Simulation summary

HSE06 gives AlB$_{3}$N$_{4}$ (space group R3m) an E$_{form}$ of -1.09 eV/atom.
HSE06 gives a (110) surface slab of Mn$_{2}$Fe$_{3}$Co$_{2}$ (around 11 Å in thickness, indices relative to the ordered structure's axes) a DOS near E$_{F}$ (about ±0.2 eV) of 0.296 states/eV per atom, a spin polarisation near the Fermi level of -13.69 % and a largest atomic spin magnetic moment of 3.648 Bohr magnetons.
HSE06 predicts that the (001) surface of Fe5C2 (space group C2/c) (12.2 Å film) has a calculated energy gap of 0.00 eV.
PBEsol predicts that CsRbLi$_{2}$Br$_{4}$ (space group Imm2) has a bulk modulus B$_{0}$ of 16 GPa.
N12 gives Sn substituting for Sb (site 3 of 4) in Na3InSb2 (space group P21/c) (1 in 16) (remark: doubtful) a total magnetization of the cell of 0.319 Bohr magnetons and a largest atomic spin magnetic moment of 0.046 Bohr magnetons.
HSEsol gives a substitutional Ge impurity at the Sn site (Ge$_\text{Sn}$) (site 1 of 3) in Sn$_{3}$Si$_{11}$C$_{2}$ (space group P3m1) (1 out of 9) a DOS near E$_{F}$ (about ±0.4 eV) of 0.057 states/eV per atom.
r2SCAN predicts that a (001)-oriented surface of Na$_{2}$TiO$_{3}$ (space group C2/c) (film thickness 7.5 Å) has an IP of 5.30 eV.
r2SCAN predicts that a (10-10)-oriented surface of Li$_{2}$TlAsI$_{6}$ (space group R-3) (film thickness 8.3 Å) has an electron affinity of 4.76 eV.
PBEsol gives a (100)-oriented surface of Ba$_{2}$YO$_{3}$F (space group P4/nmm) (film thickness 6.5 Å) a calculated energy gap of 2.32 eV.
HSE06 gives BaCuSbSe$_{3}$ (space group P2$_{1}$/m) a calculated energy gap of 1.31 eV.
r2SCAN+D4 gives a substitutional In impurity at the Si site (In$_\text{Si}$) (site 1 of 2) in two-layer pseudowollastonite (CaSiO$_{3}$) (space group C2/c) (1 out of 6) a total magnetization of the cell of 1 Bohr magnetons and a largest atomic spin magnetic moment of 0.244 Bohr magnetons.
HSE06 gives a (001)-oriented surface of TiNbCN (space group C2/m) (film thickness 15.5 Å) (remark: doubtful: it includes the strain energy of another functional's geometry) a surface energy per unit area of 1.76 J/m^2.
PET-OMat-S (machine-learned potential) predicts that the (010) surface of IrF4 (space group Fdd2) (11.9 Å film) has a surface energy per unit area of 0.59 J/m^2.
vdW-DF2 gives a neutral Rh monovacancy (V$_\text{Rh}$) (site 1 of 4) in Mn$_{2}$Rh$_{9}$Cu (space group P4/mmm) (periodic cell with 48 atoms) a DOS near E$_{F}$ (about ±0.4 eV) of 1.356 states/eV per atom, a spin polarisation near the Fermi level of 25.21 %, a total magnetization of the cell of 20.89 Bohr magnetons and a largest atomic spin magnetic moment of 2.747 Bohr magnetons.
r2SCAN gives AgInTe$_{2}$ (space group Pna2$_{1}$) a calculated E$_{g}$ (direct) of 0.638 eV. Experimentally, AgInTe2 (I-42d) has a smallest direct gap of 1.12 eV (300 K, absorption).
BEEF-vdW predicts that a (010)-oriented surface of HgSn$_{3}$SbAs (space group P2$_{1}$/m) (film thickness 8.2 Å) has a work function φ of 4.38 eV.